(001)-oriented BiGaO3 surface (Pcca, no. 54) / r2SCAN meta-GGA / surface energy 0.66 J/m2
(110)-oriented TcCoAl surface (I4mm, no. 107) / r2SCAN meta-GGA / surface energy 2.39 J/m2
(10-10)-oriented LuNiAl surface (P-62m, no. 189), no spin / r2SCAN meta-GGA / surface energy 1.80 J/m2
(102)-oriented Pr2InH2 surface (I4/mmm, no. 139) / r2SCAN meta-GGA / surface energy 1.04 J/m2
Zr5GaSn3 (P63/mcm), (11-22) surface / r2SCAN meta-GGA / surface energy 1.62 J/m2
(105)-oriented PrRh2Ge2 surface (I4/mmm, no. 139) / r2SCAN meta-GGA / surface energy 1.33 J/m2
(130)-oriented Y4HfN5 surface (I4, no. 79) / r2SCAN meta-GGA / surface energy 1.23 J/m2
(100)-oriented La3Sb5O12 surface (I-43m, no. 217) / r2SCAN meta-GGA / surface energy 0.62 J/m2
(001)-oriented TiW surface (Cmmm, no. 65) / r2SCAN meta-GGA / surface energy 2.59 J/m2
FeNi4Zn3 (P4/mmm), (103) surface / r2SCAN meta-GGA / surface energy 1.88 J/m2
Fe5SiB2 (I4/mcm), (211) surface / r2SCAN meta-GGA / surface energy 2.46 J/m2
(111)-oriented Heusler Cu2HfAl surface / r2SCAN meta-GGA / surface energy 2.03 J/m2
CuGe2As3 (Cc), (13-1) surface / r2SCAN+rVV10 / surface energy 0.85 J/m2
double perovskite Ba2NiMoO6 (Fm-3m), (111) surface / r2SCAN+U (remark: may be polar) / surface energy 1.55 J/m2
(11-22)-oriented La5Si3 surface (P63/mcm, no. 193) / r2SCAN meta-GGA / surface energy 0.86 J/m2
(201)-oriented Ca2Au2Pb surface (P4/mbm, no. 127) / r2SCAN meta-GGA / surface energy 0.65 J/m2
tetragonal NaNbO3 (P4/mbm), (100) surface / r2SCAN meta-GGA / surface energy 0.97 J/m2
(112)-oriented copper germanium telluride surface (Imm2, no. 44) / r2SCAN+rVV10 / surface energy 0.52 J/m2
AgCdAlTe3 (I-42d), (105) surface / r2SCAN meta-GGA (remark: perhaps lowered by a distortion) / surface energy 0.33 J/m2
(331)-oriented strontium pyroniobate surface (Fd-3m, no. 227) / r2SCAN meta-GGA (remark: may be polar) / surface energy 1.24 J/m2
(001)-oriented Cu27Ag13 surface (P1, no. 1) / r2SCAN meta-GGA / surface energy 1.30 J/m2
(102)-oriented MgHgSe2 surface (I-42d, no. 122) / r2SCAN meta-GGA / surface energy 0.35 J/m2
HfCuGeAs (P4/nmm), (113) surface / r2SCAN meta-GGA / surface energy 1.36 J/m2
Nb2V (I4/mmm), (100) surface / r2SCAN meta-GGA / surface energy 2.35 J/m2